First-principles data

We ran SevenNet-0 (machine-learned potential) on CdNiPtTi (space group I-4m2, No. 119) (remark: doubtful: it relaxed to a cell whose proportions differ from the given one's by over 8%; without LO-TO splitting) and found that its highest phonon wavenumber at q = 0 (without LO–TO splitting) is 162 cm^-1.

We ran DFT-PBEsol on ScYLi2Se4 (space group P2/m, No. 10) (remark: without LO-TO splitting) and found that its highest phonon wavenumber at q = 0 (without LO–TO splitting) is 302 cm^-1.

We ran SevenNet-l3i5 (machine-learned potential) on Mo2Co5Ru (space group Amm2) (remark: without LO-TO splitting) and found that its highest phonon wavenumber at q = 0 (without LO–TO splitting) is 270 cm^-1.

When PtRu3Zr2Si2Ge (space group Amm2, No. 38) is calculated with PET-OMat-S (machine-learned potential) (remark: without LO-TO splitting), the highest phonon wavenumber at q = 0 (without LO–TO splitting) is 391 cm^-1.

We ran PET-OMat-S (machine-learned potential) on La4AsS3 (space group R-3m) (remark: without LO-TO splitting) and found that its highest phonon wavenumber at q = 0 (without LO–TO splitting) is 248 cm^-1.

We ran DFT-PBEsol on CdSc4Ir2 (space group R-3m) (remark: without LO-TO splitting) and found that its highest phonon wavenumber at q = 0 (without LO–TO splitting) is 270 cm^-1.

When PbCdLa (space group P6_3mc, No. 186) is calculated with AM05 (remark: without LO-TO splitting), the highest phonon wavenumber at q = 0 (without LO–TO splitting) is 141 cm^-1.

We ran PET-OMat-S (machine-learned potential) on Mg8RhU2 (space group P4/mmm, No. 123) (remark: without LO-TO splitting) and found that its highest phonon wavenumber at q = 0 (without LO–TO splitting) is 284 cm^-1.

We ran rVV10 on C2Cl6Br5SeTa (space group Cmc2_1, No. 36) (remark: without LO-TO splitting) and found that its highest phonon wavenumber at q = 0 (without LO–TO splitting) is 711 cm^-1.

We ran DFT (LDA) on CdPt5Co4 (space group P4/mmm, No. 123) (remark: without LO-TO splitting) and found that its highest phonon wavenumber at q = 0 (without LO–TO splitting) is 271 cm^-1.

We ran DFT-r2SCAN on K2UF6 (space group P-62m) (remark: doubtful; without LO-TO splitting) and found that its highest phonon wavenumber at q = 0 (without LO–TO splitting) is 455 cm^-1.

When BiNiLaBaO6 (space group Cm, No. 8) is calculated with CHGNet 0.3.0 (machine-learned potential) (remark: without LO-TO splitting), the highest phonon wavenumber at q = 0 (without LO–TO splitting) is 527 cm^-1.

When AlIn4P4Sb (space group Imm2, No. 44) is calculated with DFT-PBEsol (remark: without LO-TO splitting), the highest phonon wavenumber at q = 0 (without LO–TO splitting) is 385 cm^-1.

When CoCuYP2 (space group I-4m2, No. 119) is calculated with PET-OMat-S (machine-learned potential) (remark: without LO-TO splitting), the highest phonon wavenumber at q = 0 (without LO–TO splitting) is 352 cm^-1.

When Cd2Pb2S3Te (space group Amm2, No. 38) is calculated with PET-MAD-S 1.6 (machine-learned potential) (remark: without LO-TO splitting), the highest phonon wavenumber at q = 0 (without LO–TO splitting) is 266 cm^-1.

When CdAgCsTe2 (space group I-4m2, No. 119) is calculated with BLYP (remark: without LO-TO splitting), the highest phonon wavenumber at q = 0 (without LO–TO splitting) is 135 cm^-1.